non-crystalline In-Ga oxide of metal composition In:Ga = 3:1, In atom (bonded to 6 O; to 7 O without the defect; 2.67 Å from the defect) at an O vacancy (charge +2; the missing O was bonded to 4 In; nearest metals In at 2.5 Å, In at 2.6 Å, In at 2.7 Å, In at 2.8 Å and Ga at 2.9 Å) by HSE06 on r2SCAN geometries (remark: such values missed their lab check, which had only other elements; a learned potential made the glass) => ¹¹⁵In NMR quadrupolar coupling parameter C_Q 195 MHz